DFT results

r2SCAN meta-GGA run on Sr4Ge3O10 (I4/mmm), (001) surface finished: surface energy = 0.7 J/m²
r2SCAN meta-GGA run on PbGa₂O₄ (#40), (100) facet finished: surface energy = 0.8 J/m²
r2SCAN+rVV10 run on Li2CuP (P63/mmc), (0001) surface finished: surface energy = 0.6 J/m²
r2SCAN meta-GGA run on AgPtAsS2 (Cmc21), (150) surface finished: surface energy = 0.7 J/m²
r2SCAN meta-GGA run on Ta₄VGe₃ (#140), (110) facet finished: surface energy = 2.2 J/m²
r2SCAN meta-GGA run on low-cristobalite gallium phosphate, (101) facet (remark: perhaps lowered by a distortion) finished: surface energy = 0.9 J/m²
r2SCAN meta-GGA run on CaNiGa₄ (#63), (100) facet, no spin finished: surface energy = 1.1 J/m²
r2SCAN meta-GGA run on Mn3Fe2 (R-3m), (0001) surface finished: surface energy = 2.2 J/m²
r2SCAN meta-GGA run on Ho₅ZnIn₄ (#123), (110) facet finished: surface energy = 1.0 J/m²
r2SCAN meta-GGA run on ScNb₂Si₂ (#127), (110) facet finished: surface energy = 2.6 J/m²
r2SCAN meta-GGA run on Ti3Pd7 (P4/mmm), (001) surface finished: surface energy = 1.7 J/m²
r2SCAN+rVV10 run on Hg₂CdS₃ (#9), (010) facet finished: surface energy = 0.4 J/m²
r2SCAN+rVV10 run on boron carbide (#8), (201̄) facet (remark: may be polar) finished: surface energy = 3.1 J/m²
r2SCAN+rVV10 run on MgCd₂ZnTe₄ (#82), (102) facet finished: surface energy = 0.4 J/m²
r2SCAN meta-GGA run on Mg₁₆Ga₇AlP₈N₃₂ (#8), (110) facet finished: surface energy = 1.5 J/m²
DFT-LDA run on Ca₃Ga₃N₅ (#2), (100) facet finished: surface energy = 1.3 J/m²